According to r2SCAN, a defect pair of substitutional C and a N interstitial in Si (lowest-energy configuration for each charge state) has a donor level (+/0) above Ev of 0.15 eV, a shift per unit pressure of the (+1/0) defect level measured from the valence band edge, ET − EV of -13 meV/GPa and a pressure coefficient of EC − ε(+1/0) of -4 meV/GPa.
At the r²SCAN+rVV10 level, BiScO3 (perovskite) (stress-free R3c crystal, a ≤ b ≤ c along the pseudocubic cell edges) (remark: not checked against measurements) shows a mean metal–anion–metal bridging angle between octahedra of 149.1 ° and a maximum lattice angle deviation from 90° of 0.6 °.
According to rev-vdW-DF2, the dissociation of adsorbed CH3C(CH2)CH3 into adsorbed CH3C(CH2)CH2 and H on Mo/N-terminated β-Mo2N(001) (remark: this method missed its lab check) has a forward barrier Ea,fwd, referenced to the adsorbed reactant of 0.40 eV and an energy of the activated complex relative to the reactant in the gas phase of -1.03 eV.
At the PBE0-D3(BJ)//ωB97X-D3(BJ) level, the gas-phase dissociative ionization e⁻ + Ir(C5Me5)(C2H4) → Ir(C5Me5) + C2H4⁺ + 2 e⁻ (remark: not checked against measurements; a ground state's spin is unsure) shows a 0 K thermochemical threshold energy of 13.29 eV.
At the ωB97M-V//ωB97X-D3(BJ) level, the gas-phase release of a singly charged iodine cation from AlBr2I⁺ to form AlBr2 (remark: not checked against measurements) shows a D(0 K) of 3.89 eV.
At the r2SCAN level, F occupying the oxygen site in amorphous 3:2:1 In-Ga-Zn oxide (O site, d(O–Ga) = 1.98, 2.11 Å and d(O–In) = 2.12, 2.19 Å in the defect-free cell, EF = E_CBM, chemical potentials from ½F2 and ½O2) (remark: a learned potential made the glass; not checked against measurements; one site in one model; in a larger cell the conduction band may take its electrons) shows an E_form, charge state -1 of 1.06 eV.
At the r²SCAN+rVV10 level, a full inhibitor layer of HCOOH (bound by HCOOH + OH* → CHO2* + H2O) on amorphous SiO2 with 4.1 OH/nm² (1.45 nm² supercell, coverage of 4.1 molecules/nm²) (remark: one patch of a glass that a learned potential made; the full layer is unfavourable at 200 °C and 100 Pa; the slab has a lower form) shows a highest occupied level of the slab relative to vacuum of -7.72 eV and a lowest unoccupied eigenvalue of the slab, aligned to the vacuum level of -2.36 eV.
According to r²SCAN+rVV10//rev-vdW-DF2, the decomposition of surface-bound PH3 to surface-bound PH2 and hydrogen adatom on Rh(211) (remark: the same calculation in rev-vdW-DF2 missed its lab check; the saddle is mainly another motion than the bond's breaking; the slab's lower magnetic state isn't used) has a forward barrier Ea,fwd, referenced to the adsorbed reactant of 0.04 eV and an energy of the activated complex relative to the reactant in the gas phase of -1.91 eV.
According to B3LYP-D4/C-PCM, the aqueous cleavage of the Si-O bond of Si(CH2Cl)(OH)2-OSiH3 (a cluster model of a low-k film or a silane's monolayer) by OH⁻ (3 further explicit waters, etchant at 1 mol/L, associative path) (remark: this method missed its lab check) has a free energy difference at 25 °C between the two points that fix the ωB97M-V barrier (upper minus lower) of 67.2 kJ/mol.
At the PBEsol ΔSCF on r²SCAN geometries level, a Ti atom (bonded to 5 N at 2.05 to 2.13 Å and 1 O at 2.12 Å; bonded to the added O; 2.2 Å into the electrode from the electrode's outer plane) at O on N's site (in the electrode's outer plane) in a stack of TiN(001)/m-HfO2(010)/TiN(001) stack (remark: atoms' shifts narrowly missed their lab check; one small model of the interface; the stack has a lower, rebuilt form) shows a ΔBE (Ti 2p, same atom, with defect minus without) of 0.10 eV, an initial-state component of the Ti 2p CLS vs. the same atom in the defect-free cell of 0.14 eV and a contribution of final-state screening to the titanium 2p XPS shift compared with the same atom without the defect of -0.04 eV.
According to HSE06 on r²SCAN geometries, an In atom (bonded to 5 O; 3.62 Å from the defect) at an O vacancy holding two H (charge 0; as two H on metals; the missing O was bonded to 2 In and 2 Zn; nearest metals In at 2.0 Å, Zn at 2.2 Å, In at 2.3 Å, Zn at 2.5 Å and Zn at 3.5 Å) in low-density non-crystalline InGaZnO4 (mass density 5.53 g/cm³) (remark: such values missed their lab check, which had only other elements; a learned potential made the glass; the sign means little, as η is near 1) has a C_Q (e²qQ/h) of ¹¹⁵In of -225 MHz.
According to LAK on r²SCAN geometries, an O atom (bonded to 2 In and 2 Zn; 2.58 Å from the defect) at an O vacancy (charge +2; the missing O was bonded to 2 In and 2 Zn; nearest metals Zn at 2.2 Å, In at 2.4 Å, In at 2.5 Å, Zn at 2.7 Å and Ga at 3.4 Å) in amorphous In-Ga-Zn oxide (In:Ga:Zn = 3:1:1) (remark: such values missed their lab check; a learned potential made the glass) has a ¹⁷O quadrupolar coupling constant C_Q of 1.82 MHz.
According to ωB97M-V//r²SCAN+rVV10, the etch step (*Ge)(*GeH)(*Si)SiH + H2O(g) + H2O(g) → (*Ge)(*GeH)(*Si)Si(OH) + H2(g) + H2O(g) (H2O replacing H, with a second H2O as the proton's relay) on H-terminated Si0.5Ge0.5(100)-(2×1) surface with one H per dimer atom (starting geometry around one Si atom: bonds of 1.49 Å (Si-H), 2.36 Å (Si-Si), 2.40 and 2.45 Å (Si-Ge), in a cell of 1.22 nm²) (remark: not checked against measurements; one random arrangement of the alloy) has a coadsorption energy of the two molecules before reaction (negative = bound) of -0.68 eV, a net reaction energy including product desorption, relative to the separated reactants of -0.55 eV, a ΔE_rxn (separated reactants → adsorbed products, before desorption) of -1.08 eV and a ΔE_des for both gaseous products of 0.53 eV.
According to PBE0-D3(BJ)//ωB97X-D3(BJ), gaseous ZnEt(NMe2) (name: (dimethylamido)(ethyl)zinc) (remark: not checked against measurements; the ion is at best metastable) has an adiabatic electron affinity (EA_a) of -0.21 eV and a vertical detachment energy of the anion of 0.67 eV.
According to binary-encounter-Bethe (BEB) theory on Hartree-Fock orbitals with an ωB97M-V threshold, gaseous VO2 (name: vanadium dioxide) (remark: not checked against measurements; its ionization threshold is unsure; Hartree-Fock's electronic state may differ from DFT's) has a total cross section for ionization by electron impact at 70 eV of 5.73 Å², a total cross section for ionization by electron impact at 100 eV of 5.96 Å², a total cross section for ionization by electron impact at 200 eV of 5.28 Å², a total cross section for ionization by electron impact at 500 eV of 3.41 Å² and a total cross section for ionization by electron impact at 1000 eV of 2.15 Å².
At the HSE06 on r²SCAN geometries level, a Zn atom (neighbours O at 1.92, 1.92 and 2.05 Å; H at 1.63 Å; nearest metal Zn at 2.60 Å; 1.63 Å from the defect) at an O vacancy holding one H (charge -1; as H on metal; the missing O was bonded to 4 Zn; nearest metals Zn at 1.6 Å, Zn at 1.8 Å, Zn at 1.9 Å, Zn at 2.1 Å and Zn at 2.9 Å) in amorphous Ga-Zn-O with Ga:Zn = 1:2 (remark: such values missed their lab check; a learned potential made the glass; it may ionize in a larger cell; metals trap two of the electrons, and in HSE06 such forms are almost never as stable as charge +1) shows a ⁶⁷Zn quadrupole coupling constant (C_Q) of 32.6 MHz and an asymmetry ηQ of the quadrupole coupling tensor of 0.40.
According to ωB97M-V//ωB97X-D3(BJ), the gas-phase dissociation SnMeCl2⁺ → SnMeCl + Cl⁺ (remark: not checked against measurements) has a D(0 K) of 7.71 eV.
At the r²SCAN+rVV10 level, the etch step (*NH)2(*O)SiF + HF(g) + H2O(g) → (*NH)(*O)SiF2 + *NH2 + H2O(g) (HF breaking the Si-N back bond, with H2O as the proton's relay) on amorphous Si2N2O surface with 1.7 NH2/nm², 3.4 OH/nm² and 3.4 NH/nm² (initial-state bond distances at the Si site: 1.59 Å to F, 1.64 Å to O, 1.69 and 1.71 Å to N, with the 1.71 Å bond breaking, surface cell of 1.18 nm²) (remark: one patch of a glass that a learned potential made; one site of one small amorphous model; the surface is metastable, as it has a lower form) shows a TS imaginary frequency (lower bound) of 247 cm-1.
According to rev-vdW-DF2, the surface reaction cyclo[CH(O)CHCHCHCH](a) → CHCHCHCHCHO(a) on the Co(0001) facet (remark: this method missed its lab check) has a forward barrier Ea,fwd, referenced to the adsorbed reactant of 0.43 eV.
According to rev-vdW-DF2//r²SCAN+rVV10, the reaction MoO2Cl2 → MoO2Cl* + Cl* at a full inhibitor layer of ethanol (bound by EtOH → C2H5O* + ½ H2; 5.7 per nm²), less one molecule per cell, on bare Ru(0001) (1.57 nm² cell) (remark: not checked against measurements; the inhibitors move aside, over an unknown barrier) has an energy of the adsorbed products relative to the separated reactants of -2.58 eV.
At the RPBE on rescaled r²SCAN geometries level, a freestanding (0001) thin film (t = 0.88 nm) of Nb1 Si2 [P6_222, #180] (4 ML thick) (remark: this method missed its lab check on elements' work functions) shows a work function of 3.88 eV.
At the harmonic transition-state theory on RPBE//rev-vdW-DF2 level, MoF6* → MoF5* + F* on Mo(110) precovered with 7.1 F/nm² (lateral cell area: 1.12 nm²) (remark: the layer rearranges into a higher form than its reference, and a lower one may exist; no saddle, as the path falls straight to the products; further bonds break past the saddle) shows a log10(sr) at 300 °C, with sr the reactive sticking coefficient without blocking by the layer of -6.0.
At the ωB97M-V//ωB97X-D3(BJ) level, gaseous WMe6 (name: hexamethyltungsten) shows a weight of C-centered 2p orbitals in the vertical-ionization hole orbital of 74 %, a weight of W-centered 5d orbitals in the vertical-ionization hole orbital of 9 %, a weight of H-centered 1s orbitals in the vertical-ionization hole orbital of 6 %, a weight of C-centered 2s orbitals in the vertical-ionization hole orbital of 6 % and an rms radius of the hole orbital for vertical ionization of 2.2 Å.
At the HSE06 on r²SCAN+rVV10 geometries level, tetragonal (P42/nmc) Hf0.5Zr0.5O2 (clamped to the polar phase's (111) plane at 0% biaxial strain, in its own lowest orientation, one quasi-random Hf16Zr16O64 cell) (remark: not checked against measurements) shows a calculated band gap Eg of 6.0 eV.